ordered CaTe0.2Se0.8 (#71) / LMBJ / hole mass (harmonic mean over directions) 0.533 m_e